{"compound": "AgGaMgSe3", "space_group": "Cm, No. 8", "method": "r²SCAN", "density [g/cm³]": 4.78, "energy above competing phases [meV/atom]": 29, "cohesive energy [eV/atom]": 3.32}